Simulation summary

| compound | system | method | remark | core-level Zr 3d5/2 binding energy (from the vacuum level of the adsorbate-free surface, calibrated to one measured line) [eV] |
|---|---|---|---|---|
| surface-hydroxylated m-ZrO2(-111) (4.5 OH_br/nm²) | surface Zr atom (bonded to 6 O, and to Cl of the adsorbate; 1.6 Å below the adsorbate-free surface's top heavy atom; one of 2 alike) beside intact adsorbed Cl2, coverage = 0.75/nm2 | PBEsol ΔSCF on r²SCAN+rVV10 geometries | its lab check passed, but had no case like this; its calibration, in a metal, may not carry over; at best metastable, as a reacted form is lower; a bond of the surface opens; less sure for a transition metal in a compound | 185.58 |